Computed values

Task: estimate the BSE on r2SCAN result for rutile TiO2 (P42/mnm).
Answer: linear dichroism of the O K edge 1.12 Mb and depth of the O K edge's first peak under the conduction band by the Bethe-Salpeter equation 0.3 eV